DFT results

In5NSb4 [Cmmm]
functional: DFT (PBEsol)
density of electronic states g(E) within roughly 0.2 eV on either side of the Fermi level: 0.466 states/eV per atom